Calculated properties

LaAlO3 with an amorphous structure, reaction Al-O + H2S → Al-SH + H-O of one molecule with one Al-O bond, at one 1.73 Å bond picked for a low transition state, with the attacked Al bonded to 4 O, and the leaving O to 2 Al and 1 La at angles of 114° and 138° to the bond, with the molecule beside it, before it reacts / r2SCAN+rVV10 (remark: a learned potential made the glass; other bonds change too) / leaving-group distance d(Al–O_lg) at the attacked Al 1.78 Å / separation between the Al under attack and the incoming molecule's S 2.70 Å / r(S_mol···H_transferred) 1.35 Å / interatomic distance between the departing O and the migrating H 2.58 Å